Computed values

With transition-state theory on rev-vdW-DF2//r2SCAN+rVV10, we obtain for the etch step (*Ge)(*Si)(*SiH)Ge(OH) + H2O(g) → (*Ge)(*Si)Ge(OH)2 + *SiH2 (H2O breaking the Ge-Si dimer bond) on Si0.5Ge0.5(100)-(2×1), with one H on each dimer atom (at the Ge that starts bonded to O at 1.81, Si at 2.40, Si at 2.48 and Ge at 2.45 Å, whose 2.48 Å bond breaks, 1.22 nm² cell) (remark: r2SCAN+rVV10 missed its lab check on barriers; one random arrangement of the alloy) a log10(r/s⁻¹) for barrier crossing per vacant site from the gas at 1 Torr and 25 °C of -12.7, a log10(r/s⁻¹) for barrier crossing per vacant site from the gas at 1 Torr and 250 °C of -6.3, a log10(r/s⁻¹) for barrier crossing per vacant site from the gas at 1 Torr and 600 °C of -2.7, a log₁₀ of the surface reaction rate constant k (s⁻¹) from the adsorbed state at 25 °C of -9.7, a log₁₀ of the surface reaction rate constant k (s⁻¹) from the adsorbed state at 250 °C of -0.5 and a log₁₀ of the surface reaction rate constant k (s⁻¹) from the adsorbed state at 600 °C of 4.4. Calculations on the reaction N-SiI3* + NH3 → N-SiI2(NH2)* + HI (co-reactant's ligand exchange; following N-H* + SiI4 → N-SiI3* + HI; the grafted Si is bonded to one NH of the surface) on (0001) surface of β-Si3N4 covered with NH2 (6.0 nm⁻²) and NH (6.0 nm⁻²) (1.50 nm² cell) with transition-state theory on HSE06-D3(BJ)//r2SCAN+rVV10 with a CCSD(T) cluster correction (remark: r2SCAN+rVV10 missed its lab check on barriers) yield a log10(r/s⁻¹) per free site from the gas at 1 Torr and 100 °C of -2.9, a log10(r/s⁻¹) per free site from the gas at 1 Torr and 200 °C of -2.0, a log10(r/s⁻¹) per free site from the gas at 1 Torr and 300 °C of -1.4, a log10(r/s⁻¹) per free site from the gas at 1 Torr and 400 °C of -1.0, a log10 k for the surface reaction of the adsorbed reactant (k in s⁻¹, 100 °C) of 5.4 and a log10 k for the surface reaction of the adsorbed reactant (k in s⁻¹, 200 °C) of 7.0. With transition-state theory on r2SCAN+rVV10, we obtain for the etch step H2O2(g) → H2O (near the surface, with no covalent bond to it) + O (on the site's own Si and its neighbour Si), with the surface's Si-Si parted (the first reaction of H2O2 near the Si-Si back bond of (*Si)(*SiH)SiF2; once the site has reacted with 1 HF) on (110) surface of silicon with every outermost atom terminated by a single hydrogen atom (1.25 nm² cell) (remark: this method missed its lab check on barriers; another bond may react more easily) a log10(r/s⁻¹) for barrier crossing per vacant site from the gas at 1 Torr and 25 °C of 2.5, a log10(r/s⁻¹) for barrier crossing per vacant site from the gas at 1 Torr and 250 °C of 2.2, a log10(r/s⁻¹) for barrier crossing per vacant site from the gas at 1 Torr and 600 °C of 2.2, a log₁₀ of the surface reaction rate constant k (s⁻¹) from the adsorbed state at 25 °C of 7.5, a log₁₀ of the surface reaction rate constant k (s⁻¹) from the adsorbed state at 250 °C of 9.2 and a log₁₀ of the surface reaction rate constant k (s⁻¹) from the adsorbed state at 600 °C of 10.1. Calculations on the ligand transfer F* + PCl3 → Cl* + PFCl2, which hands Cl to a top Si atom (originally bonded to 3 O and 1 F) on α-cristobalite SiO2(101) with 4.9 F per nm² (1.63 nm² cell) with transition-state theory on RPBE//r2SCAN+rVV10 (remark: r2SCAN+rVV10 missed its lab check on barriers) yield a log10(rate/s⁻¹) per free site, from the gas at 1 Torr and 150 °C of -29.0, a log10(rate/s⁻¹) per free site, from the gas at 1 Torr and 250 °C of -23.2 and a log10(rate/s⁻¹) per free site, from the gas at 1 Torr and 350 °C of -19.3. Calculations on the reaction GaCl3(g) → GaCl2* + Cl* (dissociative adsorption) at two atoms of one trimer (bare As and bare As) on bare InAs(111)B-(2×2) (1.92 nm² cell) with transition-state theory on r2SCAN+rVV10 (remark: this method missed its lab check on barriers) yield a log10(rate/s⁻¹) per free site from the gas at 1 Torr, 400 °C of -1.6, a log10(rate/s⁻¹) per free site from the gas at 1 Torr, 550 °C of -0.9, a log10(rate/s⁻¹) per free site from the gas at 1 Torr, 700 °C of -0.4, a log10 k (s⁻¹) for barrier crossing from the adsorbed state, 400 °C of 2.5, a log10 k (s⁻¹) for barrier crossing from the adsorbed state, 550 °C of 4.4 and a log10 k (s⁻¹) for barrier crossing from the adsorbed state, 700 °C of 5.7. Calculations on the etch step F(g) → F (on the site's own C), with the surface's C-C parted (the first reaction of F• near the C-C back bond of (*C)2(*CF)CF) on dimerized diamond(100)-(2×1) surface with a full monolayer of F, one per dimer atom (1.01 nm² cell) with transition-state theory on RPBE//r2SCAN+rVV10 (remark: r2SCAN+rVV10 missed its lab check on barriers; another bond may react more easily; semilocal DFT tends to lower or remove radicals' barriers) yield a log10(rate/s⁻¹) per free site, from the gas at 1 Torr and 25 °C of -45.8, a log10(rate/s⁻¹) per free site, from the gas at 1 Torr and 250 °C of -24.5 and a log10(rate/s⁻¹) per free site, from the gas at 1 Torr and 600 °C of -13.2. Calculations on the reaction Zn(C2H5)2(g) + NH2* → NH(ZnC2H5)* + C2H6(g) (exchange with a surface group; the two bonds swap partners) at a surface Al atom on otherwise pristine AlN(10-10) surface (a neighbouring N bears H, 1.23 nm² cell) with transition-state theory on RPBE//r2SCAN+rVV10 (remark: not checked against measurements; a barrierless path may exist; a higher saddle may lie on the way; a lower path may exist; the saddle covers only a later part of the step) yield a log10(r/s⁻¹) per free site from the gas at 1 Torr and 1350 °C of -0.3, a log10(r/s⁻¹) per free site from the gas at 1 Torr and 1600 °C of -0.3, a log₁₀(k/s⁻¹) from the initial state at 1100 °C of 9.3, a log₁₀(k/s⁻¹) from the initial state at 1350 °C of 9.8 and a log₁₀(k/s⁻¹) from the initial state at 1600 °C of 10.2. Calculations on the reaction O-H* + InMe3 → O-InMe2* + CH4 (first ligand exchange) on wurtzite ZnO(10-10) with a hydroxylated surface: terminal OH 3.0 nm⁻², bridging OH 3.0 nm⁻², H2O 3.0 nm⁻² (1.34 nm² cell) with transition-state theory on r2SCAN+rVV10 (remark: this method missed its lab check on barriers) yield a log10(rate/s⁻¹) per free site from the gas at 1 Torr, 300 °C of 4.4 and a log10(rate/s⁻¹) per free site from the gas at 1 Torr, 400 °C of 3.8.